- Al2B3N3P2 [R3m]: vdW-DF-C09 (remark: doubtful: it includes the strain energy of another functional's geometry) ΔH_f -0.63 eV per atom